First-principles data

monoclinic InB$_{3}$N$_{4}$ in Cm; r2SCAN+rVV10; m$_{e}$*: 0.39 m0
K2ScSbTeS3 in Pm; HLE17 (remark: doubtful); m$_{e}$*: 0.58 m0
orthorhombic Zr$_{2}$Ti$_{2}$Pd$_{3}$PtSi$_{4}$ in Fmm2; r²SCAN; m$_{e}$*: 0.97 m0
trigonal Al$_{2}$AsSb in P3m1; r²SCAN; m$_{e}$*: 0.13 m0
Lu4Se3O4 in Amm2; r²SCAN; m$_{e}$*: 0.13 m0
trigonal InGeS$_{3}$ in P$\bar{3}$1m; rVV10; m$_{e}$*: 0.22 m0
rhombohedral MgCd$_{4}$S$_{2}$Se$_{3}$ in R3m; LDA; m$_{e}$*: 0.08 m0
orthorhombic CsRb$_{4}$I$_{2}$Cl$_{3}$ in Immm; GGA-PBEsol; m$_{e}$*: 0.38 m0
triclinic SiGe$_{3}$S$_{6}$Se$_{2}$ in P1; LDA; m$_{e}$*: 0.73 m0
AgGa2AsSe2 in I-4m2; r²SCAN; m$_{e}$*: 0.06 m0
Ag2AuGaF6 in C2/m; HSE06; m$_{e}$*: 0.88 m0
hexagonal Al$_{3}$PAs$_{2}$ in P6$_{3}$mc; M11-L; m$_{e}$*: 0.43 m0
trigonal AlPbO$_{3}$ in P$\bar{3}$1m; MS-B86bl (remark: doubtful: the gap is so narrow that the bands may be inverted); m$_{e}$*: 0.08 m0
trigonal ZrSn$_{3}$S$_{7}$Se in P3m1; r2SCAN+rVV10; m$_{e}$*: 0.57 m0
monoclinic SrCaSn$_{4}$Se$_{6}$ in C2/m; optB86b-vdW (remark: doubtful); m$_{e}$*: 0.17 m0
rhombohedral CsLuSeTe in R3m; r²SCAN; m$_{e}$*: 0.44 m0
orthorhombic K$_{2}$NaBr$_{3}$ in Immm; GGA-PBEsol; m$_{e}$*: 0.35 m0
Li4AuBr5 in R3m; TASK; m$_{e}$*: 0.68 m0
trigonal Rb$_{2}$PbCl$_{6}$ in P$\bar{3}$m1; optB86b-vdW; m$_{e}$*: 0.47 m0
cubic Mg$_{2}$FeH$_{6}$ in Fm$\bar{3}$m, at a pressure of 20 GPa; LDA; m$_{e}$*: 0.87 m0
monoclinic Ca$_{2}$CN$_{2}$BrI in Cm; r²SCAN (remark: doubtful: two programs disagree under PBEsol); m$_{e}$*: 0.64 m0
monoclinic CsKC$_{8}$N$_{6}$ in Cm; LDA (remark: doubtful); m$_{e}$*: 3.27 m0
monoclinic K$_{4}$H$_{2}$ClBr in P2/m; r2SCAN+D4; m$_{e}$*: 0.49 m0
orthorhombic Cd$_{2}$AlNO$_{2}$ in Cmc2$_{1}$; r2SCAN+D3(BJ); m$_{e}$*: 0.26 m0